DFT results

With PET-OMat-S (machine-learned potential), we obtain for Pt3Ni2In [No. 123] a GH of 39.40 GPa, a polycrystalline Young's modulus (Hill) of 110.4 GPa, an elastic stiffness coefficient c11 of 209.5 GPa, an elastic stiffness coefficient c12 of 166.6 GPa, an elastic stiffness coefficient c13 of 180.6 GPa and an elastic stiffness coefficient c33 of 200.6 GPa.